AlGaP2 [P-4m2] (-0.75% uniaxial strain along [110]) was studied in GFN1-xTB (tight binding), where its minimum optical phonon frequency ω$_{min}$ at the Γ point (imaginary modes negative) equals 105.5 1/cm.

Within PET-OMat-S (machine-learned potential), Cs3NbAl2Si3 [P-62m] is found to have a minimum optical phonon frequency ω$_{min}$ at the Γ point (imaginary modes negative) of 51.67 1/cm.